polar orthorhombic HfO$_{2}$ (S.G. 29, Pca21), 1.56% O site vacancies, uncompensated, monodomain (001) film under +2% biaxial epitaxial strain, Hf$_{32}$O$_{63}$ cell, long axis along 1, polarization (relative to fluorite) along 3 by PBEsol (remark: not checked against measurements) -> e$_{33}$ -2.07 C/m2, e$_{31}$ -2.60 C/m2, e$_{32}$ -1.69 C/m2, e$_{15}$ -0.51 C/m2, e$_{24}$ 0.51 C/m2
ZnCl adsorbate on Rh(111) by r2SCAN+rVV10//rev-vdW-DF2 (remark: the same calculation in rev-vdW-DF2 missed its lab check; the slab's lower magnetic state isn't used) -> energy of formation from Zn(s), HCl(g) and H$_{2}$(g) -1.76 eV
vanadium on Hf's site in free-standing monolayer 1T-HfSe2 by HSE06 (remark: a charge is only barely stable) -> preferred charge state when the Fermi level lies at the middle of the band gap -1 e, maximum stable defect charge q$_{max}$ 0.00 e, minimum stable defect charge q$_{min}$ -2 e
P21/c ZrO$_{2}$ with 6.25% of the cations replaced by Ce, Zr$_{30}$Ce$_{2}$O$_{64}$ SQS supercell, one configuration, matched to the polar phase's (001) plane at +1% biaxial strain, own lowest-energy orientation by r2SCAN+rVV10 -> monoclinic β angle 98.8 degrees, unit-cell volume per cation site 35.64 Å^3, mean in-plane stress (tensile positive) 3.1 GPa
Ru (space group P6$_{3}$/mmc, No. 194), free-standing (0001) nanofilm (thickness 1.71 nm), 8 atomic planes, ordered array of 7.9 N adatoms per nm² on the upper surface, at 300 K, current flow in the [1$\bar{1}$00] direction by PBEsol on rescaled r2SCAN geometries (remark: not checked against measurements) -> ballistic electrical conductance per unit transverse length 28.8 G₀/nm, ballistic conductance per unit cross-sectional area 1.32 ×10¹⁵ S/m², specific ballistic conductance (G/A) divided by its bulk value 0.928, bulk-normalized conductivity (CRTA, same τ as bulk) 0.650, ballistic conductance ratio G/G$_{clean}$ (same crystallographic direction) 0.862
isolated neutral Li–Zn atom pair, lowest state found, V(r)/(Z_1Z_2e²/4πε_0r) by scalar-relativistic r2SCAN (remark: not checked against measurements) -> screening function at an interatomic distance of 2.2 Å 0.000251, screening function at an interatomic distance of 2.4 Å -0.000200, screening function at an interatomic distance of 2.6 Å -0.000448
beta-Si$_{3}$N$_{4}$, Os incorporated on the Si sublattice, μ$_{tot}$(q = -3) = 1 μB, μ$_{tot}$(q = -4) = 2 μB by HSE06 (remark: one charge is never the lowest (negative U); the spin is unsure; an unsure charge correction; such values missed their lab check) -> emission bandwidth at 0 K for hole capture by a center of charge -4 0.55 eV
clean Si(001)-2×1 with one Sb atom at the nearest top-layer site of the same type, not bonded to the site, reaction SiH4(g) → SiH3* + H* (dissociative adsorption) at the two atoms of one dimer (bare Si and bare Si), cell cross-section 2.36 nm² parallel to the surface by transition-state theory on RPBE//r2SCAN+rVV10 (remark: r2SCAN+rVV10 missed its lab check on barriers) -> base-10 logarithm of the per-site rate (s⁻¹, per free site) of barrier crossing from the gas at 1 Torr and 400 °C -0.2, base-10 logarithm of the per-site rate (s⁻¹, per free site) of barrier crossing from the gas at 1 Torr and 600 °C 0.6, base-10 logarithm of the per-site rate (s⁻¹, per free site) of barrier crossing from the gas at 1 Torr and 800 °C 1.1, base-10 logarithm of the per-site rate (s⁻¹, per free site) of barrier crossing from the gas at 1 Torr and 1000 °C 1.5